Simulation summary

r2SCAN+U gives SrLaNiO4 (space group Cmcm) an elastic constant C11 of 239 GPa, an elastic constant C12 of 104 GPa, an elastic constant C13 of 92.1 GPa, an elastic constant C22 of 245 GPa, an elastic constant C23 of 108 GPa and an elastic constant C33 of 236 GPa. r2SCAN predicts that Na5LuW4O16 (space group I41/a) has an elastic constant C16 of -7.5 GPa. r2SCAN predicts that Ni3Sb2Te2 (space group C2/m) has an elastic constant C11 of 154 GPa, an elastic constant C12 of 58.4 GPa, an elastic constant C13 of 54.8 GPa, an elastic constant C22 of 162 GPa, an elastic constant C23 of 67.3 GPa and an elastic constant C33 of 148 GPa. r2SCAN predicts that Zr2RuPtBi2 (space group I-42d) has an elastic constant C11 of 211 GPa, an elastic constant C12 of 96.4 GPa, an elastic constant C13 of 95.4 GPa, an elastic constant C33 of 214 GPa, an elastic constant C44 of 54.6 GPa and an elastic constant C66 of 52.2 GPa. r2SCAN+U gives Ba3CaCo2O8 (space group P-3m1) an elastic constant C11 of 119 GPa, an elastic constant C12 of 55.5 GPa, an elastic constant C13 of 49.2 GPa, an elastic constant C33 of 183 GPa, an elastic constant C44 of 31.4 GPa and an elastic constant C14 of -14.1 GPa. r2SCAN predicts that cubic elpasolite Cs2KYF6 has an elastic constant C11 of 73.4 GPa, an elastic constant C12 of 14.9 GPa and an elastic constant C44 of 11.5 GPa. r2SCAN+rVV10 gives C6H12O4S (space group P21) an elastic constant C44 of 14.4 GPa, an elastic constant C55 of 7.8 GPa, an elastic constant C66 of 8.6 GPa, an elastic constant C15 of 0.9 GPa, an elastic constant C25 of -0.9 GPa and an elastic constant C35 of 2.6 GPa. r2SCAN+rVV10 gives C6H8F5NS (space group P-1) an elastic constant C24 of 0.8 GPa, an elastic constant C25 of -2.6 GPa, an elastic constant C26 of 1.2 GPa, an elastic constant C34 of -1.5 GPa, an elastic constant C35 of 1.8 GPa and an elastic constant C36 of -0.7 GPa.